Computed values

compound & symmetry & case & functional & remark & result \\
\hline
fluorinated (001)-oriented m-HfO2 slab with 7.6 bridge-bonded F atoms per nm² & - & surface Hf atom (bonded to 4 O and 2 F, and to O of the adsorbate; 1.0 Å below the adsorbate-free surface's top heavy atom) beside intact adsorbed HCOOH, adsorbate coverage of 0.95 per nm² & r2SCAN+rVV10 & one of several forms of this termination; the surface is metastable, as it has a lower form & minimum Hf–O bond length 2.00 Å; maximum Hf–O bond length 2.25 Å; minimum Hf–F bond length 2.10 Å; maximum Hf–F bond length 2.13 Å; interatomic distance of the Hf-O bond (substrate to adsorbate) 2.20 Å \\
interstitial H in a non-crystalline In-Sn-Zn mixed oxide (In:Sn:Zn = 1:1:1 by moles of metal) & - & charge state -1, OH group bound to Zn (1.91 Å) and In (2.25 Å) through O, H···O distance to the next O 1.62 Å & r2SCAN & a learned potential made the glass; this method's wavenumbers just missed their lab check & harmonic ν(O-H) 3052 cm⁻¹; d(O–H) 0.995 Å; Bader charge on H 0.61 e \\
YAG (Y3Al5O12) & Ia-3d & Au on Y's site, with the pure elements as reservoirs & rev-vdW-DF2 with HSE06 band edges & not checked against measurements & defect formation energy E^f for a mid-gap Fermi level 10.92 eV; equilibrium charge state for a mid-gap Fermi level -1 e \\
breakdown of NH2NH already adsorbed on iridium (100) into NH2* and NH* & - & - & harmonic transition-state theory on r2SCAN+rVV10//rev-vdW-DF2 & the same calculation in rev-vdW-DF2 missed its lab check on barriers & base-10 logarithm of the forward reaction rate constant in s⁻¹ at 200 °C 9.4; base-10 logarithm of the forward reaction rate constant in s⁻¹ at 300 °C 10.1; base-10 logarithm of the forward reaction rate constant in s⁻¹ at 400 °C 10.6; log10 kb (s⁻¹ per site, unit coverages) at 300 °C -5.6 \\
dehydrated a-SiO2 (strained, exposed Si sites, 1.4 free OH nm⁻²) & - & O atom (bonded to C and Si; one of 2 alike) of intact adsorbed SiPh(OMe)3, adsorbate coverage of 0.69 per nm² & HSE06 ΔSCF on r2SCAN+rVV10 geometries & its lab check passed, but had no case like this; one small patch, and a learned potential made the glass; the surface is metastable, as it has a lower form; at best metastable, as a reacted form is lower & EB(O 1s) (adsorbate-free surface E_vac = 0, calibrated to one experimental line) 538.80 eV; O 1s CLS relative to the substrate component 0.64 eV \\
rutile TiO2 with 4 interstitial H and 1 Ti vacancy in 16 formula units & - & lowest-energy configuration in the search, zero-stress geometry, symmetry P1, a ≤ b along the parent rutile axes & LDA & the same calculation in PBEsol on the r2SCAN+rVV10 structure missed its lab check; the rutile cell can't hold a distortion that may lower it & aa component of the electronic dielectric tensor 6.91; optical dielectric constant along the b axis 6.90; ε^∞_cc 7.98 \\
amorphous 1:2:1 indium-gallium-zinc oxide & - & O atom (bonded to 2 In and 1 Zn; to 3 In and 1 Zn without the defect; 3.76 Å from the defect) at interstitial H (charge -1; as a hydroxyl; nearest metals In at 2.6 Å, In at 2.6 Å, Ga at 2.7 Å, Ga at 2.8 Å and Ga at 3.0 Å) & r2SCAN & not checked against measurements; a learned potential made the glass; metals trap two of the electrons, and in HSE06 such forms are almost never as stable as charge +1; includes a lasting rearrangement of the glass; without the cell's charged background, about 0.2 eV higher per unit of positive charge; with the core hole its sign may differ & initial-state O 1s core-level binding energy shift relative to the O average in the defect-free film -0.59 eV; initial-state O 1s core-level binding energy shift relative to the same atom in the defect-free structure -0.16 eV \\
amorphous In-Ga-Zn oxide (In:Ga:Zn = 1:1:4) & - & O atom (bonded to 1 Ga and 3 Zn at 1.89 to 2.17 Å), defect-free, quenched sample 5 & LAK on r2SCAN geometries & such values missed their lab check; a learned potential made the glass & ¹⁷O quadrupolar coupling constant C_Q 2.48 MHz \\